Calculated properties

* Ta6AlGaP (P-6), on the lattice of Zr6AlGaP: HSEsol computed band gap 0.00 eV
* Ca4SbBr5 (C2/m, no. 12), -1.5% uniaxial strain along [010]: HSE06 hybrid DFT computed band gap 2.01 eV
* La2Pt8P (Amm2, no. 38): r2SCAN meta-GGA computed band gap 0.00 eV
* SrMnSb2 (P4/nmm, no. 129), +1.5% biaxial strain in the (001) plane: r2SCAN+SOC computed band gap 0.00 eV
* SnCd2ZnSe4 (P1): HSE06 hybrid DFT computed band gap 1.36 eV
* Ga4Sb4P5As3 (Pmm2, no. 25), on the lattice of Ga4Al4P5As3: GAM computed band gap 0.00 eV
* YLuTa2N4O2 (Fmm2, no. 42): r2SCAN meta-GGA computed band gap 1.28 eV
* stannite Cu2ZnSiTe4 (I-42m), +3% uniaxial strain along [110]: r2SCAN meta-GGA computed band gap 0.26 eV; vs experiment: unstrained Cu2ZnSiTe4 (tetragonal, I-42m): band gap 1.47 eV
* Fe4PdPtB4 (P4/m, no. 83), no spin: HSE06 hybrid DFT computed band gap 0.00 eV
* HfTiPtS6 (P3m1, no. 156): HSE06+D3(BJ) computed band gap 0.97 eV
* NbIrGa5 (P4/mmm, no. 123), on the lattice of ZrIrGa5: PBEsol+DMFT computed band gap 0.00 eV
* YNi3B2 (P6/mmm): DFT-LDA computed band gap 0.00 eV
* RuPd2NiSi4 (Pm, no. 6): r2SCAN meta-GGA computed band gap 0.00 eV
* PdTaF6 (Fm-3m, no. 225): PBEsol+DMFT computed band gap 2.03 eV
* TaNb3Au8 (Immm): HSE06 hybrid DFT computed band gap 0.00 eV
* tungsten carbide (WC) (P4/nmm, no. 129), +2.25% biaxial strain in the (100) plane: GGA-PBEsol computed band gap 0.00 eV; vs experiment: unstrained WC (P-6m2): band gap 0 eV (a metal, no gap)
* Mg4CdHgCu2Se8 (Pm, no. 6): r2SCAN meta-GGA computed band gap 0.00 eV
* TaMnPd6 (P4/mmm, no. 123): PBEsol+DMFT computed band gap 0.00 eV
* Al2SbAs (P-6m2, no. 187): BEEF-vdW computed band gap 0.00 eV
* NaCuSe (Cmme, no. 67), +2% biaxial strain in the (001) plane: WC computed band gap 1.66 eV
* Pt3Al5 (Cmmm, no. 65): HSE06 hybrid DFT computed band gap 0.00 eV
* Nb2In (Cmcm): r2SCAN meta-GGA computed band gap 0.00 eV
* Ru6In5Sn (Cmmm), +2% biaxial strain in the (001) plane, other dimensions held: GGA-PBEsol computed band gap 0.00 eV
* Zn2HgS2Te (I-4m2, no. 119): GLLB-SC computed band gap 1.03 eV
* SrB2O3F2 (P31m, no. 157): r2SCAN meta-GGA computed band gap 8.11 eV
* Ti3ZrBi2P2 (P3m1, no. 156): HSE06 hybrid DFT computed band gap 0.00 eV
* Li2AgF3 (P-3m1, no. 164): r2SCANh computed band gap 3.49 eV
* VCu8 (I4/mmm, no. 139), +4.5% uniaxial strain along [001], other dimensions held: HSE06 hybrid DFT (remark: not the ground state) computed band gap 0.00 eV
* SrB2PbO6 (R-3): GGA-PBEsol computed band gap 2.13 eV
* Ti6MoCu (Cmmm, no. 65): GGA-PBEsol (remark: doubtful: it relaxed to a cell whose proportions differ from the given one's by over 8%) computed band gap 0.00 eV
* GeSi5 (C222, no. 21), +1.5% biaxial strain in the (001) plane: rSCAN computed band gap 0.52 eV
* La3Ni2S6 (I4/mmm, no. 139), +2.4% biaxial strain in the (001) plane: r2SCAN meta-GGA computed band gap 0.00 eV